Calculations on a 2D sheet of Sc₂BiSbSe₄Te₂ (Cm) (layer number N = 1) with LDA (remark: doubtful) yield an effective mass of electrons of 0.64 m₀.

Calculations on SnBiSbSe₄ (R3m) with r2SCAN+rVV10 (remark: doubtful: the gap is so narrow that the bands may be inverted) yield an effective mass of electrons of 0.16 m₀.

With r2SCAN, we obtain for NaLiTaNbO6 (R3) an effective mass of electrons of 1.25 m₀.

With LAK, we obtain for ScSbSe₂Te (R3m) an effective mass of electrons of 0.57 m₀.